Simulation summary

1. nickel tetrachloroaluminate (NiAl2Cl8) in C2/c: r2SCAN+U+rVV10 electron effective mass m* 49.00 m0
2. iron tetrafluoride (FeF4) in P212121: HSE06 hybrid DFT calculated E_gap 3.15 eV
3. CaMnFeC2 in I-4m2: r2SCAN meta-GGA interband imaginary permittivity ε″ at 3 eV 9.7, interband imaginary permittivity ε″ at 5 eV 8.6
4. Ba2AuAl4Si3 in P-4m2: r2SCAN meta-GGA ρ 5.01 g/cc
5. Ni2Pt8Zn in C2/m: r2SCAN meta-GGA absolute value of the nuclear quadrupole coupling constant of zinc 3.56 MHz, highest ν_NQR(Zn) 0.998 MHz
6. MoWCa2O6 in C2/m: r2SCAN+U W–O nearest-neighbor distance 1.92 angstrom, Mo–O nearest-neighbor distance 2.09 angstrom, Ca–O nearest-neighbor distance 2.36 angstrom
7. Ni2CuSn in Fm-3m: r2SCAN meta-GGA CIELAB lightness L* 72, a* 1, b* (CIELAB color) 11, C* (CIELAB color) 11
8. Sc5SbTe4 in I4/m: r2SCAN+rVV10 interband imaginary permittivity ε″ at 0.5 eV 9.5, interband imaginary permittivity ε″ at 0.75 eV 5.5, interband imaginary permittivity ε″ at 1 eV 4.3, interband imaginary permittivity ε″ at 1.25 eV 4.4, interband imaginary permittivity ε″ at 1.5 eV 3.6, interband imaginary permittivity ε″ at 2 eV 4.8